Within SevenNet-l3i5 (machine-learned potential), v_Au^{0} in BaAu2O2 [I4_1/amd] (vs. pure elements, 30 atoms/cell) is found to have a defect formation energy of -0.09 eV.

La2PtCu3 [Fmmm] was studied in DFT-r2SCAN, where its unit-cell edge length a equals 7.778 Å, its b-axis length equals 8.702 Å and its c-axis length equals 14.94 Å.

Br_Se in Cs4KCuO2Se [P4/mmm] (sublattice concentration 1/4) was studied in DFT-r2SCAN, where its unit-cell edge length a equals 5.967 Å, its c-axis length equals 8.756 Å, its average distance from the dopant site to its 12 nearest neighbors equals 4.068 Å and its atomic volume change ΔΩ/Ω0 equals 0.649 %.

Within TM, ordered In0.5Ga0.5LuO3 [C2/m] is found to have an effective mass of electrons of 0.28 m_0.

MgCd4Te5 [R3m] was studied in DFT-r2SCAN, where its unit-cell edge length a equals 4.627 Å and its c-axis length equals 56.56 Å.

Ge_Al in Sr2CaPt7Al2 [C2/m] (sublattice concentration 1/6) was studied in r²SCAN+SOC (remark: doubtful: it includes the strain energy of another functional's geometry), where its energy of substitution equals 1.00 eV.

Within HISS, the (101) facet of Ti4NiZn [P4/mmm] (thickness t = 11.4 Å) (remark: doubtful: it includes the strain energy of another functional's geometry) is found to have a surface energy per unit area of 2.37 J/m^2.

Within PBEsol+D3, a 2D sheet of 2H-SnS2 (3-layer slab) is found to have a cleavage energy Ecl of 0.43 J/m^2.

A (010) surface slab of La6Ag5Al (roughly 8 Å in thickness, a {110} face of the cubic parent, outermost silver substituted with magnesium) was studied in DFT-PBEsol (remark: doubtful), where its D(E) averaged from about 0.2 eV below to about 0.2 eV above EF equals 1.235 states/eV per atom.

Within DFT-r2SCAN, the (110) surface of CaScZnGa [F-43m] (7.3 Å film) is found to have a D(E) averaged from about 0.2 eV below to about 0.2 eV above EF of 0.573 states/eV per atom.

Within DFT (LDA), ordered Mg2Hf0.75Zr0.25Pb [I4/mmm] is found to have a calculated electronic band gap of 0.00 eV.

Mo_Nb^{0} in ordered Ta0.5Nb0.5Mo2P3 [P-6m2] (48 atoms per supercell) was studied in DFT-r2SCAN, where its mean outward relaxation of the nearest neighbours around the defect equals -0.033 Å and its maximum host-atom displacement Δr_max equals 0.034 Å.

PtPd3P [C2/m] was studied in DFT-r2SCAN, where its unit-cell edge length a equals 7.823 Å, its b-axis length equals 7.843 Å and its c-axis length equals 5.298 Å.

The (100) facet of In2STe2 [Imm2] (thickness t = 6.5 Å) was studied in HSE12, where its electron affinity (EA) equals 3.78 eV.

Within DFT-r2SCAN, Rb2Ag2ZrSe2Te2 [C2] is found to have a calculated maximum bandgap in the neighbourhood of the Fermi energy of 2.019 eV and a calculated energy gap between occupied and unoccupied states of 2.019 eV.

Within SevenNet-l3i5 (machine-learned potential), C_i^{0} in NbWCo6 [P-6m2] (vs. pure elements, 24 atoms/cell) is found to have a defect formation energy of 1.04 eV.

Within r²SCAN+rVV10, the (010) surface of PbSn5Se6 [C2/m] (12.7 Å film) is found to have an electron affinity (EA) of 3.96 eV.

The (110) surface of Y3Cu2Al [P4/mmm] (7.3 Å film) was studied in DFT-r2SCAN, where its average nearest-neighbor distance ⟨dNN⟩ equals 2.933 Å, its film thickness (nucleus to nucleus) equals 5.039 Å and its shortest interatomic distance d_min equals 2.766 Å.

Ti_Al in B8 AlP (sublattice concentration 1/18) was studied in DFT-HSE06 (remark: doubtful: it includes the strain energy of another functional's geometry), where its energy of substitution equals -1.41 eV.

Within DFT-HSE06, the (010) facet of ordered Cs0.2K0.8H [C2/m] (thickness t = 8.1 Å) is found to have a calculated electronic band gap of 3.22 eV.

Within r²SCAN+D3(BJ)+SOC, N_C (next to 3 Nb and 3 V) in V2NbTa2C5 [R-3m] (sublattice concentration 1/20) (remark: doubtful: the cells may differ in a second way, such as a distortion that only some of them made, so their differences needn't come from the stated change) is found to have a D(E) averaged from about 0.4 eV below to about 0.4 eV above EF of 0.365 states/eV per atom.

MnRuIrGe [F-43m] was studied in r²SCAN+rVV10, where its magnetic moment per atom equals 1.01 μB/atom.

TiW3 [Fm-3m] was studied in DFT-r2SCAN, where its formation energy per atom equals -0.05 eV per atom.

Au3AgIn5 [I-4m2] was studied in PET-OMat-S (machine-learned potential), where its incompressibility equals 54 GPa.